- Zr4PdPt [P4/mmm]: EAM (force field) V/N 21.0 Å³ per atom
- BaInSi2Ge [Imm2]: HSEsol near-Fermi-level density of states (DOS, window half-width ≈ 0.2 eV) 0.289 states/eV per atom
- Ga4P2AsSb [P-4m2]: mBJ theoretical smallest valence-to-conduction band gap at the same k-point 1.325 eV
- CsRbGeBr4 [I4mm], +1% biaxial strain parallel to (110): r²SCAN lattice parameter a 5.491 Å, lattice constant c 17.85 Å, D_calc 3.769 g/cm³, mean NN distance 3.004 Å, shortest Br–neighbor distance in the first coordination shell 2.721 Å, maximum first-shell bond length around bromine 2.962 Å
- GaBN2 [Cm]: GGA-PBEsol polycrystalline longitudinal sound velocity 9.414 km/s, transverse sound velocity v_t of the polycrystalline aggregate 5.511 km/s, Debye temperature Θ_D from the average sound velocity 894.0 K
- CuSnAs2 [I-42d]: optPBE-vdW V/N 25.2 Å³ per atom
- Zr2CO [P4/mmm]: r2SCAN-L near-Fermi-level density of states (DOS, window half-width ≈ 0.2 eV) 0.378 states/eV per atom, Fermi velocity averaged over the Fermi surface 7.176 10⁵ m/s
- HfTi2Li3 [P4/mmm]: r²SCAN ΔE_f 0.49 eV/atom
- KMgVO4 [Cmcm]: PET-OMAD-S (machine-learned potential) (remark: without LO-TO splitting) ω_max(Γ) 913 1/cm
- Au4ZnGe2 [P4/mmm]: r2SCAN+SOC (remark: doubtful: it includes the strain energy of another functional's geometry) ΔE_f 0.08 eV/atom
- Sr2HgO3 [R-3m]: MACE-MPA-0 (machine-learned potential) bulk modulus B 66 GPa
- ordered Ge0.75Sn0.25O2 [Pmmm]: HSE theoretical smallest valence-to-conduction band gap at the same k-point 3.084 eV
- Sr2Fe3O5 [Cmmm]: BEEF-vdW near-Fermi-level density of states (DOS, window half-width ≈ 0.2 eV) 0.559 states/eV per atom, spin polarisation near the Fermi level -73.17 %, max. atomic spin moment m_s 3.132 μ_B
- CsHSe [R3m]: r²SCAN lowest optical-branch frequency at the BZ center (negative for an imaginary mode) 57.56 1/cm
- FeIr7 [Fm-3m]: HISS (remark: not the ground state) total magnetic moment per atom 0.66 μ_B/atom
- TiRuIrSn [I-4m2]: LAK V/N 16.1 Å³ per atom